1. a single W adatom on Cu(110): transition-state theory on RPBE with r²SCAN+rVV10's prefactor (remark: the same calculation in r2SCAN+rVV10 missed its lab check on barriers; the adatom is metastable, as it's lower once it enters or rearranges the surface; functionals disagree on its spin; the prefactor is assumed, and may be tenfold off; only a scale, as the barrier is under 3 kT) Γ_hop per path in the easiest direction at 25 °C 2.6e+11 s⁻¹, Γ_hop per path in the easiest direction at 100 °C 4.3e+11 s⁻¹, Γ_hop per path in the easiest direction at 250 °C 7.7e+11 s⁻¹, Γ_hop per path in the easiest direction at 400 °C 1.1e+12 s⁻¹
2. individual Pt atom on the (111) surface of Ir: transition-state theory on RPBE with r²SCAN+rVV10's prefactor (remark: the same calculation in r2SCAN+rVV10 missed its lab check on barriers) Γ_hop per path in the easiest direction at 25 °C 1.1e+08 s⁻¹, Γ_hop per path in the easiest direction at 100 °C 7.6e+08 s⁻¹, Γ_hop per path in the easiest direction at 250 °C 6.9e+09 s⁻¹, Γ_hop per path in the easiest direction at 400 °C 2.3e+10 s⁻¹
3. individual In atom on the (0001) surface of Ru: transition-state theory on r²SCAN+rVV10 (remark: this method missed its lab check on barriers; the program warned about an electronic state) Γ_hop per path in the easiest direction at 25 °C 5e+10 s⁻¹
4. a single W adatom on Mo(110) under 1.5% of biaxial compression: transition-state theory on RPBE with r²SCAN+rVV10's prefactor (remark: not checked against measurements) Γ_hop per path in the easiest direction at 25 °C 7.3 s⁻¹, Γ_hop per path in the easiest direction at 100 °C 1400 s⁻¹, Γ_hop per path in the easiest direction at 250 °C 550000 s⁻¹, Γ_hop per path in the easiest direction at 400 °C 1.5e+07 s⁻¹
5. single molybdenum adatom on Co(0001) whose surface layer is a quarter Ir: transition-state theory on r²SCAN+rVV10 with RPBE's prefactor (remark: not checked against measurements; functionals disagree on its spin; the added element's arrangement is assumed) Γ_hop per path in the easiest direction at 25 °C 2.2e+08 s⁻¹, Γ_hop per path in the easiest direction at 100 °C 1.5e+09 s⁻¹, Γ_hop per path in the easiest direction at 250 °C 1.4e+10 s⁻¹, Γ_hop per path in the easiest direction at 400 °C 4.6e+10 s⁻¹
6. individual Pd atom on the (110) surface of W: transition-state theory on RPBE with r²SCAN+rVV10's prefactor (remark: the same calculation in r2SCAN+rVV10 missed its lab check on barriers) Γ_hop per path in the easiest direction at 25 °C 39000 s⁻¹, Γ_hop per path in the easiest direction at 100 °C 1.2e+06 s⁻¹, Γ_hop per path in the easiest direction at 250 °C 6.4e+07 s⁻¹, Γ_hop per path in the easiest direction at 400 °C 5.7e+08 s⁻¹